DFT results

At the hybrid DFT (HSE06) level, BaHf(BO3)2 (space group R-3c) shows a heat of formation of -3.09 eV atom⁻¹. At the DFT-PBE level, CsBiCl6 (space group C2/c) shows a heat of formation of -0.99 eV atom⁻¹. According to DFT (r2SCAN), MnNiGe (space group P-62m) has a heat of formation of -0.33 eV atom⁻¹. At the DFT (r2SCAN) level, NpVB4 (space group Cmmm) (no spin) shows a heat of formation of -0.51 eV atom⁻¹. At the DFT (r2SCAN) level, UIrGe (space group P-62m) shows a heat of formation of -0.63 eV atom⁻¹. According to r²SCANh, CaLu2O4 (space group P2/m) has a heat of formation of -3.51 eV atom⁻¹. At the r²SCAN+U level, MnUO4 (space group Cmmm) shows a heat of formation of -2.99 eV atom⁻¹. At the r²SCAN+rVV10 level, K2Tl4Cu3Cl10 (space group Pmm2) shows a heat of formation of -1.24 eV atom⁻¹. At the DFT-PBE level, Rh2Ir2Be3B (space group Cmmm) shows a heat of formation of -0.49 eV atom⁻¹. According to BEEF-vdW, SrReO3 (space group Imma) has a heat of formation of -2.07 eV atom⁻¹. At the r²SCAN+U level, FeF3 (space group Fd-3m) shows a heat of formation of -2.61 eV atom⁻¹. Experiment gives FeF3 (R-3c) a formation enthalpy of -1042 kJ/mol, or -2.7 eV/atom (298 K). At the DFT (r2SCAN) level, RbSH (space group P2_1/m) shows a heat of formation of -0.91 eV atom⁻¹. Experiment gives RbSH (R-3m) a formation enthalpy of -62.4 kcal/mol (298 K). According to r²SCAN+rVV10, Li2NdTe2 (space group P-3m1) has a heat of formation of -1.37 eV atom⁻¹. According to DFT-PBE, K2Pb2Si2O7 (space group P-3) has a heat of formation of -2.12 eV atom⁻¹. At the DFT-PBE level, Ce2LuCo6 (space group P-3m1) (no spin) shows a heat of formation of -0.23 eV atom⁻¹. At the DFT (r2SCAN) level, Ca3Cu2O4Cl2 (space group I4/mmm) shows a heat of formation of -2.23 eV atom⁻¹. According to r²SCAN+U, FeAuF6 (space group R-3) has a heat of formation of -1.81 eV atom⁻¹. At the DFT-PBE level, Mo9P (space group Pmm2) shows a heat of formation of -0.11 eV atom⁻¹. At the DFT-PBE level, PtIn (space group P213) shows a heat of formation of -0.42 eV atom⁻¹. According to r²SCAN+rVV10, Tl4SnS3 (space group Cc) has a heat of formation of -0.43 eV atom⁻¹. According to optB86b-vdW, TlAgS (space group Cmme) has a heat of formation of -0.21 eV atom⁻¹. As measured, TlAgS (phase not stated) has a formation enthalpy of -72.9 kJ/mol (298 K, EMF). At the hybrid DFT (HSE06) level, KCoF4 (space group Pmm2) shows a heat of formation of -2.49 eV atom⁻¹. At the DFT (r2SCAN) level, NaCaBi (space group Pnma) shows a heat of formation of -0.81 eV atom⁻¹. According to DFT-PBE, LiSmSe2 (space group R-3m) has a heat of formation of -1.68 eV atom⁻¹. At the DFT (r2SCAN) level, YFeC (space group P4_2/mmc) shows a heat of formation of -0.28 eV atom⁻¹. At the DFT (r2SCAN) level, Au2Be (space group I4/mmm) shows a heat of formation of -0.12 eV atom⁻¹. According to r²SCAN+U+rVV10, Ra2CrWO6 (space group I4/mmm) has a heat of formation of -2.68 eV atom⁻¹. According to DFT (r2SCAN), LiCuPt6O8 (space group Pm-3) has a heat of formation of -0.67 eV atom⁻¹. At the DFT (r2SCAN) level, SrFeO2F (space group Ima2) shows a heat of formation of -2.71 eV atom⁻¹. According to DFT (r2SCAN), NiZrF6 (space group R-3) has a heat of formation of -3.35 eV atom⁻¹. At the DFT (r2SCAN) level, Sr3(CN2)NCl (space group P3m1) shows a heat of formation of -1.26 eV atom⁻¹. At the r²SCAN+rVV10 level, Gd2CBr (space group R-3m) shows a heat of formation of -1.14 eV atom⁻¹.